Simulation summary

When the reaction O-H* + Ru(dmbd)(CO)3 → O-Ru(CO)3(dmbd·H)* (Ru(dmbd)(CO)3 = tricarbonyl(2,3-dimethylbutadiene)ruthenium) at a full inhibitor layer of bis(dimethylamino)dimethylsilane (bound by SiMe2(NMe2)2 + H* → SiC4H12N* + C2H7N; 2.1 per nm²), less one molecule per cell, on a-SiO₂ with an OH site density of 4.1 sites/nm² (slab cell with a surface area of 1.45 nm²) is calculated with HSE06-D3(BJ)//r2SCAN+rVV10 (remark: not checked against measurements; one patch of a glass that a learned potential made; the reference layer relaxed to a lower form; the slab has a lower form), the transition-state energy relative to the separated reactants is 1.44 eV, the activation energy Ea referenced to the adsorbed state is 2.15 eV and the final-state energy with products adsorbed, relative to reactants at infinite separation is -0.20 eV. When the reaction O-H* + Hf(NMe2)4 → O-Hf(NMe2)3* + HNMe2 (Hf(NMe2)4 = tetrakis(dimethylamido)hafnium) at a full inhibitor layer of 3-hexyne (bound by hexyne + H* → C6H11*; 2.5 per nm²), less one molecule per cell, on amorphous HfO2 with 6.7 OH per nm² (1.19 nm² cell) is calculated with optB88-vdW//r2SCAN+rVV10 (remark: not checked against measurements; one patch of a glass that a learned potential made), the transition-state energy relative to the separated reactants is -1.00 eV, the activation energy Ea referenced to the adsorbed state is 0.31 eV, the ΔETS, inhibited minus uninhibited surface, each at its best site is 1.02 eV, the final-state energy with products adsorbed, relative to reactants at infinite separation is -2.00 eV and the overall reaction energy, separated reactants to separated products is -1.55 eV. We ran rev-vdW-DF2//r2SCAN+rVV10 on the reaction O-H* + MoOCl4 → O-MoCl4(OH)* on TiN(111) + 1 ML O (next-layer N sites) + 1/3 ML H (on O) (slab cell with a surface area of 0.93 nm²) (remark: r2SCAN+rVV10 missed its lab check on barriers) and found that its transition-state energy relative to the separated reactants is -0.87 eV. We ran r2SCAN+rVV10 on the reaction Si-O + HF → Si-F + H-O of one molecule with one Si-O bond in a-SiOₓ (x = 1.75, Si₄₀O₇₀ model) (attack on the Si of an SiO4 unit at one 1.63 Å bond chosen for a low saddle point, leaving O shared by 2 Si with a bridging angle of 119°) (remark: barely checked against measurements; the glass is a bond-switching model; probably about 0.2 eV too low, to judge by coupled cluster on molecules; the attacked bond doesn't fully break) and found that its reaction barrier measured from the free molecule and the empty glass is 0.39 eV and its barrier height from the molecule's lowest-energy configuration adjacent to the bond is 0.78 eV.